DFT results

[rev-vdW-DF2] MoCl5 on the (321) surface of molybdenum precovered with 7.2 CH3 species per nm², simulation cell of 1.11 nm² in the surface plane (remark: the layer rearranges into a higher form than its reference, and a lower one may exist; the search may have missed a lower arrangement of the layer): shortest bond from adsorbate Mo to surface Mo = 2.71 Å, shortest bond from adsorbate Cl to surface Mo = 2.41 Å, longest Mo-Cl bond length within the adsorbate = 2.53 Å